Computed values

We ran r2SCAN+rVV10 on the etch step (*Ge)2(*GeBr)GeBr + F2(g) → (*Ge)2GeBrF + *GeBrF (F2 breaking the Ge-Ge dimer bond) on Ge(100)-(2×1), with one Br on each dimer atom (1.28 nm² cell) (remark: its k-points omit Γ, so the gap may be too wide) and found that its vacuum-referenced highest occupied eigenvalue of the slab prior to the step is -6.04 eV, its vacuum-referenced lowest unoccupied eigenvalue of the slab prior to the step is -4.78 eV, its position of the slab's highest occupied electronic level after the step and loss of any gaseous product (vacuum level set to zero) is -6.09 eV and its E_LUMO − E_vac of the slab (after the step, any gaseous product desorbed) is -4.84 eV. We ran DFT-HSE06 on a beryllium–hydrogen defect pair (Be_B–H_i) in c-BN (charge -1, spin 1/2, about C3v symmetry, nucleus: N with 4 B at 1.55 to 1.57 Å, 3.19 Å from the atom with the most spin, mean of 3 alike) (remark: this charge is never the stable one) and found that its ¹⁴N principal hyperfine coupling constant (smallest in magnitude) is 6.49 MHz, its ¹⁴N A-tensor eigenvalue of intermediate magnitude is 6.51 MHz, its A(¹⁴N) principal value (largest in magnitude) is 7.95 MHz and its core-polarization correction to the ¹⁴N Fermi-contact hyperfine coupling is -0.25 MHz. When the reaction Si-O + NH3 → Si-NH2 + H-O of one molecule with one Si-O bond in non-crystalline CaMgSi2O6 (at one 1.6 Å bond picked as typical, with the attacked Si bonded to 4 O, and the leaving O to 1 Si, 1 Mg and 1 Ca at angles of 118° and 144° to the bond, at the transition state) is calculated with r2SCAN+rVV10 (remark: a learned potential made the glass; other bonds change too; leaves out any barrier to the bond's final parting), the q_Bader(attacked Si) is 3.21 e, the partial charge (Bader) on the leaving O is -1.52 e, the net Bader charge on the reacting molecule's N is -1.45 e and the Bader charge on the transferred H atom is 0.65 e. We ran DFT-HSE06 on Ag on Hf's site in 1T-HfS2 in P-3m1 (with the pure elements as reservoirs) (remark: a lower state may be missing; a hybrid suits this metal reservoir poorly; not checked against measurements) and found that its formation energy (E_F = E_g/2) is 7.10 eV, its preferred defect charge q with the electron chemical potential at mid-gap is -2 e, its defect formation energy at the valence band maximum (q = -2) is 8.96 eV and its defect formation energy at the valence band maximum (q = -3) is 10.50 eV. When the Hf(OSiH3)2(OH)-OSiH3 + OH⁻ reaction in water (Hf–O bond breaking, Hf silicate cluster model) (reactants plus 3 explicit H2O, etchant conc. 1 M, hydrolysis route) is calculated with ωB97M-V/SMD//B3LYP-D4 (remark: this method missed its lab check; includes the metal's uptake of water; the metal may hold too few waters; forms with a further bridge, which can be much lower, were left out), the electronic energy of the pre-reaction complex with respect to the separated reactants is -179.4 kJ/mol, the E_el(TS) − ΣE_el(isolated reactants) for Hf–O cleavage is -116.0 kJ/mol and the electronic energy ΔE of the product complex referenced to the free reactants is -150.3 kJ/mol. When the band of the O-H stretch of hydrogen-bonded OH bonded to Hf and Si (one mode per cell) at the reacting site before the step O-H* + O-Hf(OH)3* → (O)2Hf(OH)2* + H2O (earlier: HfCl4 binds at O-H and loses Cl as HCl, then H2O replaces the grafted group's Cl with OH, releasing HCl (three times)) on amorphous SiO2 with 4.1 OH per nm² (1.5 nm² cell) is calculated with r2SCAN+rVV10 (remark: not checked against measurements; one small patch, and a learned potential made the glass), the surface-normal component of the infrared intensity per cell is 94 km/mol. We ran DFT-HSE06 on a barium–hydrogen defect pair (Ba_Hf–H_i) in monoclinic HfO2 (total magnetic moment 1 μB for q = -2 and 0 μB for q = -3) (remark: one charge is never the lowest (negative U); the host also self-traps holes; such energies were too low in their lab check) and found that its vertical emission energy for recombination of a valence band hole with the defect in charge state -3 is 1.07 eV and its vertical optical transition energy for hole ionization at q = -2 is 4.48 eV. We ran DFT-HSE06 on B on Al's site next to a vacancy of N in wurtzite AlN in P63mc (net spin 1 μB at charge +2 and 0 μB at charge +1) (remark: such values missed their lab check) and found that its reorganization energy in charge state +2, from the optimized geometry of charge state +1 is 1.10 eV, its Huang–Rhys factor on the q = +2 potential energy surface, starting from the q = +1 structure is 29, its effective phonon energy at charge +2, +2/+1 configuration coordinate is 34 meV, its reorganization energy in charge state +1, from the optimized geometry of charge state +2 is 1.21 eV, its Huang–Rhys factor on the q = +1 potential energy surface, starting from the q = +2 structure is 26 and its effective phonon energy at charge +1, +2/+1 configuration coordinate is 43 meV. When a zinc–copper defect pair (Zn_Al–Cu_i) in corundum (Al2O3) (lowest-energy structure taken separately for each charge) is calculated with DFT-HSE06 (remark: not checked against measurements), the ΔE^f (q = 0, hydrostatic, ΔV/V_0 = -1.5%) is 391 meV, the ΔE^f (q = 0, hydrostatic, ΔV/V_0 = +1.5%) is -383 meV, the E_form(ε_biax = -2%) − E_form(ε_biax = 0), (001) plane, q = 0 is 746 meV, the E_form(ε_biax = +2%) − E_form(ε_biax = 0), (001) plane, q = 0 is -742 meV, the change in defect formation energy at -1% strain under uniaxial stress along [100] for charge state 0, most favorable orientation is 128 meV and the change in defect formation energy at +1% strain under uniaxial stress along [100] for charge state 0, most favorable orientation is -134 meV. We ran r2SCAN with half a core hole on an O atom (neighbours Ga at 1.91 Å (which has 4 O), In at 2.17 Å (6 O), In at 2.20 Å (5 O), In at 2.27 Å (6 O)) in amorphous InGaZnO4 quenched at 270 K/ps (no defects, quench #6, broadening = 1 eV, energy calibrated to expt. ZnO peak) (remark: such values missed their lab check; a learned potential made the glass) and found that its O K-edge absorption onset at a cross section of 0.25 Mb is 531.87 eV, its absorption-weighted mean photon energy ⟨E⟩ at the O K edge from 528 to 548 eV is 538.66 eV, its photon energy of the 1st of 3 absorption maxima at the oxygen K edge is 534.0 eV, its O K-edge XAS peak position (peak 2 of 3) is 538.6 eV and its oxygen K-edge NEXAFS peak position (3rd peak out of 3) is 540.8 eV. When an ordered monolayer of the carboxylic acid C9H18O2 (R-COOH → RCOO* + H*, R = octyl, H* on a surface anion) on bare tetragonal SrTiO3(001), SrO-ended is calculated with rev-vdW-DF2 (remark: this kind of calculation missed its lab check), the coverage Γ with the lowest energy per adsorbed molecule (3.3 or 4.95) is 3.30 molecules/nm². We ran HISS + transition-state theory with a kT/h prefactor on a threefold-coordinated Si atom with one dangling bond and three C neighbours, near the interface between SiO2 and 4H-SiC(1-100) (0.2 Å into the 4H-SiC from interface 1, total charge 0, reaction: Si• + H2O → Si-OH + H) (remark: one path at one site in one model; not checked against measurements) and found that its lg(k_f/s⁻¹), ZPE-corrected, at 125 °C is -2.0 and its lg(k_f/s⁻¹), ZPE-corrected, at 400 °C is 4.3. When Rh(EtCp)(CO)2 adsorbed on Rh(111) precovered with 1.3 (EtCp) per nm² (simulation cell of 1.57 nm² in the surface plane) is calculated with r2SCAN+rVV10//rev-vdW-DF2 (remark: the same calculation in rev-vdW-DF2 missed its lab check on clean surfaces; the slab's lower magnetic state isn't used), the adsorption energy E_ads (negative = bound) is -3.97 eV. When the etch step (*Si)2(*SiCl)SiCl + HCl(g) → (*Si)(*SiCl)SiCl2 + *SiH (HCl breaking the Si-Si back bond; doped with As; As in place of a subsurface Si, two bonds from the site) on Cl/Si(100)-(2×1) with Cl-Si-Si-Cl dimers (periodic slab with a lateral area of 1.18 nm²) is calculated with HSE06-D3(BJ)//r2SCAN+rVV10 (remark: not checked against measurements; a state is metallic, and so sensitive to the k-mesh; for very heavy doping, and the dopant's effect is uncertain by about 0.1 eV; its electronic state is in doubt; other bonds change too; the product probably lies well above its usual form), the product energy minus the sum of the isolated reactant energies is 0.88 eV. We ran PW6B95-D3(BJ)//ωB97X-D3(BJ) on the gas-phase protolysis SiBr3I + HI → SiBr2I2 + HBr and found that its enthalpy change from reactants to products at 298 K is 8.6 kJ/mol. We ran transition-state theory with Eckart tunneling on ωB97M-V//ωB97X-D3(BJ) on the bimolecular gas-phase addition step HBr + MoO2Cl2 → MoO(OH)BrCl2 (remark: not checked against measurements; may be far slower at low pressure) and found that its log₁₀ reaction probability per collision (100 °C, high-pressure limit) is -12.7, its log₁₀ reaction probability per collision (200 °C, high-pressure limit) is -10.9, its log₁₀ reaction probability per collision (300 °C, high-pressure limit) is -9.8 and its log₁₀ reaction probability per collision (400 °C, high-pressure limit) is -8.9. When TaN in P-62m (ε-phase, [2-1-10] tension, all other stress components relaxed) is calculated with DFT-r2SCAN, the lateral strain ε_lat parallel to [0001] at 15% axial extension is -1.6 %, the lateral strain ε_lat parallel to [0001] at 17.5% axial extension is -1.8 %, the lateral strain ε_lat parallel to [0001] at 19% axial extension is -1.8 %, the lateral strain ε_lat parallel to [0001] at 19.6% axial extension is -1.9 %, the lateral strain ε_lat parallel to [0001] at 20% axial extension is -1.9 % and the lateral strain ε_lat parallel to [0001] at 20.6% axial extension is -1.9 %. When SiH(CH3)3(a) → SiH(CH3)2(a) + CH3(a) on Mo(110) precovered with 2.9 × 10¹⁴ (CH3)3CN/cm² (simulation cell of 1.75 nm² in the surface plane) is calculated with RPBE//rev-vdW-DF2 (remark: only an estimate, as no saddle converged; the reactant is unbound in this method, so this means little), the activation energy from the adsorbed reactant is 2.35 eV. When an O atom (in C5MoO5; bonded to C; one of 2 alike) of the adsorbed product of the step Mo(CO)6 → Mo(CO)5* + CO* on bare Ta(110) (coverage 0.81 per nm²) is calculated with r2SCAN on r2SCAN+rVV10 geometries (remark: the product may have lower forms; a charge-transfer final state, so the main line may lie higher), the atoms-in-molecules (AIM) charge on O with the core vacancy present and its charge counted is -0.72 e and the adsorbate Bader electron gain in the core-hole state (overstates charge transfer) is 0.87. When a surface As atom (bonded to 3 Ga, and to Al of the adsorbate; 0.2 Å below the adsorbate-free surface's top heavy atom) beside intact adsorbed AlEt3 on pristine GaAs(110) (surface coverage 0.74 nm⁻²) is calculated with PBEsol ΔSCF on r2SCAN+rVV10 geometries (remark: its lab check passed, but had no case like this; partly dissociated, with a bond stretched by over 18%; its calibration, in a metal, may not carry over), the As 3d5/2 BE (vs. E_vac of the adsorbate-free surface, one-point calibration to experiment) is 45.96 eV. When RuO4 adsorbed on CH3-precovered Ru(0001) with 5.9 CH3 per nm² (simulation cell of 1.02 nm² in the surface plane) is calculated with r2SCAN+rVV10//rev-vdW-DF2 (remark: the same calculation in rev-vdW-DF2 missed its lab check on clean surfaces; an adsorbed state may be short-lived; it may split as it lands), the adsorption energy E_ads (negative = bound) is -4.41 eV. We ran DFT-r2SCAN on an O atom (bonded to 3 Ga at 1.86 to 2.06 Å) in a-Ga-Zn-O (cation ratio Ga:Zn = 5:1) (defect-free quenched configuration #4) (remark: such values missed their lab check; a learned potential made the glass) and found that its NQCC C_Q for ¹⁷O is 5.09 MHz and its EFG asymmetry parameter η is 0.64. When an N atom (in C2H6N; bonded to 2 C, and to 2 W of the surface; one of 2 alike) of the adsorbed product of the step Ti(NMe2)3* → Ti(NMe2)2* + NMe2* (earlier: Ti(NMe2)4 dissociates at its bond to NMe2) on bare W(110) (coverage 0.88 per nm²) is calculated with r2SCAN ΔSCF on r2SCAN+rVV10 geometries (remark: its lab check passed, but had no case like this; the product may have lower forms), the N 1s BE (vs. E_F, one-point calibration to experiment) is 398.55 eV. When the W knock-on in WS2 (2H, bonded to 6 S, 150 atoms at 0 K, r2SCAN+rVV10 lattice, kick [-1 0.52 0.48 0.11], 36° off bond, 0.9 Å impact parameter with the W atom 3.0 Å ahead, one run after a 35.7 eV kick) is calculated with RPBE on r2SCAN geometries (remark: not checked against measurements), the max. PE over trajectory frames (perfect lattice taken as zero) is 25.63 eV. We ran HSE06 on r2SCAN+rVV10 geometries on ZnO in the NaCl (B1) structure containing 4.17% lithium and 4.17% scandium on the metal sites (no applied stress, one SQS realization with cell contents Zn44Li2Sc2O48) (remark: this method missed its lab check) and found that its calculated electronic band gap (counting any defect levels) is 3.0 eV. When an O atom (bonded to 2 Ga and 1 Zn; 2.89 Å from the defect) at an O vacancy (charge 0; the missing O was bonded to 2 Ga and 1 Zn; nearest metals Ga at 1.5 Å, Ga at 1.7 Å, Ga at 3.5 Å, Ga at 3.6 Å and Zn at 3.6 Å) in a-Ga-Zn-O (cation ratio Ga:Zn = 1:1) is calculated with HSE06 on r2SCAN geometries (remark: such values missed their lab check; a learned potential made the glass; includes a lasting rearrangement of the glass), the NQCC C_Q for ¹⁷O is 4.78 MHz. When an As vacancy near the pseudomorphic In0.5Al0.5As/In0.5Ga0.5As(001) interface (6.6 Å from interface 1 on the In0.5Ga0.5As side, at a site with 2 Ga and 2 In nearest neighbours) is calculated with DFT-HSE06 (remark: one site in one model; one charge is only metastable; the defect moves or rebonds away from this site; not converged with the cell's size; this method missed its lab check), the optical (vertical) defect level for charge -2 → -3, referenced to the valence band edge of In0.5Ga0.5As is 1.23 eV, the E_relax after vertical transition (-2 → -3) is 0.25 eV, the optical (vertical) defect level for charge -3 → -2, referenced to the valence band edge of In0.5Ga0.5As is 0.77 eV, the E_relax after vertical transition (-3 → -2) is 0.22 eV and the mass-weighted displacement ΔQ between charge states -2 and -3 is 5.5 amu^½ Å. When a germanium–nitrogen defect pair (Ge_Ga–N_i) in wurtzite GaN in P63mc (total magnetic moment 2 μB for q = +2 and 1 μB for q = +1) is calculated with HISS (remark: the pair isn't bound at some charges; from an extrapolated curve; such barriers missed their lab check, and real ones can be far lower), the classical electron capture barrier at charge +2 from the configuration coordinate diagram is 0.68 eV. We ran binary-encounter-Bethe (BEB) theory on G0W0 levels//ωB97X-D3(BJ) on gaseous LiI (name: lithium iodide) (remark: this method missed its lab check) and found that its total electron ionization (EI) cross-section maximum is 9.44 Å². We ran r2SCAN+rVV10 on one N2 molecule in non-crystalline Y2Si2O7 (most stable site in a single supercell, center 2.6 Å from the nearest unperturbed host atom, shortest guest–host distance d(N–O) = 2.52 Å, static) (remark: a learned potential made the glass) and found that its ω_harm of the guest (highest mode, fixed host) is 2450 cm-1, its 2nd highest harmonic frequency of the guest (host atoms fixed) is 250 cm-1, its harmonic wavenumber ν̃ of the 3rd highest guest mode in a rigid glass matrix is 220 cm-1, its 4th highest harmonic frequency of the guest (host atoms fixed) is 180 cm-1, its 5th highest harmonic frequency of the guest (host atoms fixed) is 160 cm-1 and its 6th highest harmonic frequency of the guest (host atoms fixed) is 110 cm-1. When an orthorhombic (Pca2_1) Hf0.5Zr0.5O2(001) ferroelectric capacitor with Mo(110) electrodes at zero bias (film of 8 cation layers, cation-ordered alloy, lattice-matched bcc Mo, sharp interfaces and one domain, cubic fluorite as the P = 0 reference, first metal plane of the top electrode made of Ru, P up, toward the top interface) is calculated with r2SCAN+rVV10 (remark: the same calculation in HSE06 missed its lab check; an electrode reconstructed), the φ_Bn at the interface where P points from the electrode into the film is 1.73 eV, the electron barrier height for polarization directed toward the interface is 2.59 eV, the hole Schottky barrier height with polarization pointing away from the interface is 2.90 eV and the Φ_p (P pointing toward the interface) is 2.04 eV. We ran DFT-r2SCAN on an O atom (bonded to 2 Ga; 3.24 Å from the defect) at interstitial H (charge -1; as a hydroxyl; nearest metals Ga at 2.4 Å, In at 2.6 Å, Ga at 2.7 Å, Ga at 2.8 Å and Ga at 3.1 Å) in a-In-Ga-O (cation ratio In:Ga = 1:2) (remark: not checked against measurements; a learned potential made the glass; metals trap two of the electrons, and in HSE06 such forms are almost never as stable as charge +1; includes a lasting rearrangement of the glass; without the cell's charged background, about 0.2 eV higher per unit of positive charge; with the core hole its sign may differ) and found that its initial-state oxygen 1s core-electron binding energy minus its mean value in the film without defects is -0.60 eV and its initial-state O 1s core-level binding energy shift relative to the same atom in the defect-free structure is 0.32 eV.